r²SCAN+D3(BJ) gives triclinic In4Bi3SbS4 [P1, no. 1] a calculated band gap Eg of 1.02 eV. Experimentally, SiO2 (phase not stated) has a band gap of 9.0 eV (indirect). r²SCAN gives β-cristobalite silica [I-42d, no. 122] a calculated band gap Eg of 6.53 eV. Experimentally, CaTa2O6 (phase not stated) has a band gap of 4.0 eV. HISS predicts that monoclinic CaTa2O6 (calcium metatantalate) [C2/m, no. 12] has a calculated band gap Eg of 6.69 eV. AM05 predicts that SrMgIn2Zn2 [P-3m1] has a calculated band gap Eg of 0.00 eV.